Calculated properties

compound, space group, system, functional, remark, result
Sr16Sc15InO40, Cm, -, r2SCAN, -, volume 14.5 Å^3/atom
Cu11In9, P2/m, (001) facet, r2SCAN, -, work function φ 4.07 eV
Mg8Hg7GeO16, C2/m, -, B3LYP, -, theoretical SOC-corrected band gap 1.33 eV; D_calc 7.26 g/cc; decomposition energy ΔEd (compound minus competing phases) 174 meV atom⁻¹
Na5YO4, Immm, -, r2SCAN, -, net magnetic moment μ 0.00 Bohr magnetons per atom
Rb2Mg2S3, C2/m, -, "r2SCAN, harmonic", -, "lowest zone-center optical phonon frequency from r2SCAN (imaginary modes shown as negative) 46 1/cm; highest q = 0 phonon frequency from the analytic part of the r2SCAN dynamical matrix 416 1/cm; lowest cell-doubling phonon frequency (r2SCAN, negative if imaginary) 31 1/cm; r2SCAN most negative phonon frequency (0 if no imaginary modes) 0 1/cm; max. phonon freq. (r2SCAN) 465 1/cm; average phonon frequency ⟨ω⟩ calculated with r2SCAN 182 1/cm"
Cu8Ga7MoO16, P1, -, r2SCAN, the magnetic order is undecided, largest atomic magnetic moment 1.00 μ_B; saturation magnetisation μ_0M_s 0.07 T; absolute spin polarisation at the Fermi level 57 %; energy of the lowest non-ferromagnetic order relative to the ferromagnetic state -1 meV per magnetic atom
YAlC, Cmcm, -, vdW-DF3-opt2, -, volume 16.1 Å^3/atom
ZrVGe, P4/nmm, (111) facet, r2SCAN, -, surface energy γ 1.97 J m⁻²